First-principles data

formula; system; theory; remark; result
bare Ru(0001); "reaction Ru(C6H6)(chd) → Ru(chd)* + C6H6* (Ru(C6H6)(chd) = (benzene)(1,3-cyclohexadiene)ruthenium) at a full inhibitor layer of aniline (bound by aniline → C6H6N* + ½ H2; 1.9 per nm²), 1.57 nm² cell"; rev-vdW-DF2//r2SCAN+rVV10; "not checked against measurements; a higher saddle may lie on the way; from a constrained structure, not a true saddle; the inhibitors move aside, over an unknown barrier; the top may be a constrained point on the way into the layer"; "transition-state level, with the zero of energy at the separated reactants 0.16 eV; E_TS(inhibited) − E_TS(uninhibited), each at its best site 2.72 eV"
pristine (100) surface of TiN; "reaction RuCpEt(CO)2 → Ru(C5H5)(CO)2* + Et* (RuCpEt(CO)2 = dicarbonyl(cyclopentadienyl)(ethyl)ruthenium) at a full inhibitor layer of acetic acid (bound by AcOH → C2H3O2* + ½ H2; 5.6 per nm²), 1.78 nm² supercell"; rev-vdW-DF2//r2SCAN+rVV10; "not checked against measurements; an unconfirmed saddle"; "transition-state level, with the zero of energy at the separated reactants 2.14 eV; E_a from the adsorbed state 2.50 eV; E_TS(inhibited) − E_TS(uninhibited), each at its best site 2.19 eV"
clean copper (111) surface; "reaction [C4H9S]* + Ru(C6H6)(chd) → [C4H9S]Ru(C6H6)* + chd (Ru(C6H6)(chd) = (benzene)(1,3-cyclohexadiene)ruthenium) at a full inhibitor layer of butanethiol (bound by BuSH → C4H9S* + ½ H2; 6.1 per nm²), less one molecule per cell,, 1.48 nm² supercell"; rev-vdW-DF2//r2SCAN+rVV10; "not checked against measurements; from a constrained structure, not a true saddle; its electronic state is in doubt"; "transition-state level, with the zero of energy at the separated reactants 4.01 eV; E_a from the adsorbed state 4.52 eV"
a-HfO2 with an OH site density of 6.7 sites/nm²; "reaction [CH3S]* + HfCl4 → Cl* + [CH3S]HfCl3 at a full inhibitor layer of methanethiol (bound by MeSH + OH* → CH3S* + H2O; 3.3 per nm²), less one molecule per cell,, 1.19 nm² supercell"; ωB97M-V//r2SCAN+rVV10; "not checked against measurements; from a constrained structure, not a true saddle; one patch of a glass that a learned potential made; the true top may be higher"; transition-state level, with the zero of energy at the separated reactants -1.02 eV
a-SiO2 with an OH site density of 4.1 sites/nm²; "reaction AlH3(NMe3) → AlH3* + NMe3 (AlH3(NMe3) = trihydrido(trimethylamine)aluminium) at a full inhibitor layer of (dimethylamino)trimethylsilane (bound by SiMe3(NMe2) + H* → SiC3H9* + C2H7N; 2.8 per nm²), 1.45 nm² supercell"; HSE06-D3(BJ)//r2SCAN+rVV10; "not checked against measurements; from a constrained structure, not a true saddle; one patch of a glass that a learned potential made; the products lie above the transition state; the slab has a lower form"; "transition-state level, with the zero of energy at the separated reactants 0.09 eV; E_TS(inhibited) − E_TS(uninhibited), each at its best site 0.47 eV"
bare W(110); "reaction [C6H6N]* + HfI4 → I* + [C6H6N]HfI3* at a full inhibitor layer of aniline (bound by aniline → C6H6N* + ½ H2; 2.7 per nm²), 1.48 nm² cell"; rev-vdW-DF2//r2SCAN+rVV10; "not checked against measurements; the top may be a constrained point on the way into the layer"; transition-state level, with the zero of energy at the separated reactants -0.68 eV